According to optB88-vdW, GaScAl2N4 [#6] (remark: doubtful: it includes the strain energy of another functional's geometry) has an energy of mixing from GaAl3N4 and GaSc3N4 in the Pm structure of 61.07 meV/atom.